HSE06 gives ordered In$_{0.2}$Al$_{0.8}$As$_{0.2}$P$_{0.2}$Sb$_{0.6}$ (P1) (ordering with P1 symmetry, 80% of pairs unlike) a theoretical bandgap energy of 1.40 eV.
r2SCAN predicts that Zr$_{3}$Ru$_{3}$Si$_{2}$Ge (P$\bar{6}$) has a volume of 16.1 Å^3/atom.
PBEsol predicts that Nb5B6 (Cmmm) (-2.4% biaxial strain in the (100) plane) has a density of states within about 0.4 eV of the Fermi energy of 0.257 states/eV per atom, an E(ε) − E(0) of 25.07 meV/atom and an average in-plane stress (σ$_{xx}$ + σ$_{yy}$)/2 (tensile > 0) of -16.54 GPa.
r2SCAN predicts that ordered AgCd$_{0.5}$Zn$_{1.5}$GaS$_{4}$ (P1) has a volume of 21.2 Å^3/atom.
r2SCAN gives Ta2Co2SiGe (Pm) (on the lattice of Ta2Pt2SiGe) a density of states within about 0.2 eV of the Fermi energy of 0.760 states/eV per atom.
HSE06+D3(BJ) gives O (C2/m) (at 3 GPa) (remark: doubtful) an average electron effective mass of 1.20 m₀.
MACE-MPA-0 (machine-learned potential) predicts that ordered Mg$_{0.4}$Cd$_{0.4}$Zn$_{0.2}$Se (Cm) has a ΔE$_{f}$ of -0.89 eV per atom.
MS0 gives ZrP$_{2}$O$_{6}$H$_{2}$ (P$\bar{3}$m1) (remark: doubtful: it includes the strain energy of another functional's geometry) a ΔE$_{f}$ of -2.34 eV per atom.
HSE06+BSE gives Cs$_{2}$NaScCl$_{6}$ double perovskite an E$_{b}$^exc of the direct-exciton ground state of 2.051 eV, an optical gap (lowest bright exciton) of 3.963 eV and a real part of the complex refractive index at 589 nm with excitonic effects of 1.798.
PET-OMat-S+D3(BJ) (machine-learned potential) predicts that Cu$_{2}$HgSiS$_{2}$Se$_{2}$ (Fmm2) has a ΔE$_{f}$ of -0.35 eV per atom.
HSE06 predicts that Rb$_{2}$MnFeC$_{6}$N$_{6}$ (Fm$\bar{3}$m) (+0.5% uniaxial strain parallel to [111]) has a magnetization M of 0.06 Bohr magnetons per atom.
GW (G0W0@r2SCAN) gives CaAg$_{2}$SnSe$_{4}$ (I$\bar{4}$2m) a theoretical bandgap energy of 1.64 eV.
PBEsol predicts that ordered Mg$_{0.8}$Hg$_{0.2}$Te (R$\bar{3}$m) (at 2 gigapascals) has a theoretical bandgap energy of 0.00 eV.
PBEsol+D3(BJ) predicts that Ag$_{2}$ZnSnSeTe$_{3}$ (Cm) has a volume of 28.5 Å^3/atom.
r2SCAN predicts that Sc$_{3}$VRu$_{4}$ (R$\bar{3}$m) has a volume of 15.5 Å^3/atom.
PBEsol gives Zn3Hg2S4Se (I-4m2) a ΔE$_{f}$ of -0.53 eV per atom.